Task: estimate the r²SCAN+rVV10 result for ZnCu2As2 in #1.
Answer: magnetization M 0.0 μB per atom

Q: What does DFT (r2SCAN) give for MgTa in P21/m?
A: The magnetization M is 0.0 μB per atom.